First-principles data

When the band of the O-H stretch of OH bonded to Hf and Si (one mode per cell) at the reacting site after the step O-H* + Hf(OEt)4 → O-Hf(OEt)3* + EtOH on α-cristobalite SiO2(101) with 4.9 single silanols per nm² (1.6 nm² cell) is calculated with rev-vdW-DF2 (remark: not checked against measurements; the product may have lower forms), the IR intensity per cell from the dynamic dipole normal to the surface is 20 km/mol.